Simulation summary

Crystal & Symmetry & System & Method & Result \\
\hline
tetragonal Ba2ZrTiN4 & P4mm & - & MACE-MPA-0 (machine-learned potential) & elastic modulus C44 32.94 GPa; isotropic Poisson ratio (VRH) 0.326; longitudinal wave speed cL in a polycrystal 5.191 km/s; shear sound speed (polycrystalline) 2.637 km/s; θD from the mean sound velocity 338.2 K \\
trigonal CsCdTlCl6 & P312 & (0001) plane strained biaxially by +0.75% & r2SCAN+rVV10 & total energy per atom referenced to zero strain 0.303 meV/atom; avg. in-plane stress (+ = tension) 0.196 GPa \\
monoclinic Mg2Pb4TeSSe4 & C2/m & - & GGA-PBEsol & computed Eg (direct) 0.337 eV \\
hexagonal BaPdO3 & P6_3/mmc & - & DFT-LDA & formation energy per atom -1.76 eV atom⁻¹ \\